According to r2SCAN+rVV10, Ca2ThI6 [P3m1] has a density of 5.17 g/cm³, an energy above competing phases of 48 meV/atom, a cohesive energy of 3.76 eV/atom and a states at Fermi level of 0.15 per eV per atom.

According to r2SCAN+U, TlFeF6 [R-3] has a density of 5.59 g/cm³ and an energy above competing phases of 25 meV/atom.

According to r2SCAN, K3W2Cl9 [R32] has a density of 3.01 g/cm³, an energy above competing phases of 65 meV/atom and a cohesive energy of 3.66 eV/atom.

According to r2SCAN, BrEuO3Ti [#12] has a density of 5.57 g/cm³, an energy above competing phases of 1 meV/atom and a cohesive energy of 5.80 eV/atom.

At the r2SCAN level, CsFHg [#62] shows a density of 6.43 g/cm³, an energy above competing phases of 129 meV/atom and a cohesive energy of 2.45 eV/atom.

According to r2SCAN+D4, BiCuP2Se6 [#163] has a density of 5.41 g/cm³ and an energy above competing phases of 19 meV/atom.

At the PBE level, La3O2S2 [#166] shows a density of 5.64 g/cm³, an energy above competing phases of 33 meV/atom, a cohesive energy of 6.43 eV/atom and a states at Fermi level of 0.28 per eV per atom.

According to r2SCAN+rVV10, CsInI2 [R-3m] has a density of 4.30 g/cm³, an energy above competing phases of 73 meV/atom and a cohesive energy of 2.67 eV/atom.

According to PBE, Fe3Pt [#223] has a density of 11.39 g/cm³, an energy above competing phases of 24 meV/atom, a cohesive energy of 5.16 eV/atom and a states at Fermi level of 0.98 per eV per atom.

At the r2SCAN level, GaMg2Ni3 [#164] shows a density of 6.32 g/cm³, a cohesive energy of 3.60 eV/atom and a states at Fermi level of 0.58 per eV per atom.

According to r2SCAN, Bi2La2Mg [#127] has a density of 7.39 g/cm³, an energy above competing phases of 151 meV/atom, a cohesive energy of 3.73 eV/atom and a states at Fermi level of 0.16 per eV per atom.

At the r2SCAN+rVV10 level, F6PbSr [#148] shows a density of 6.44 g/cm³, an energy above competing phases of 9 meV/atom and a cohesive energy of 4.26 eV/atom.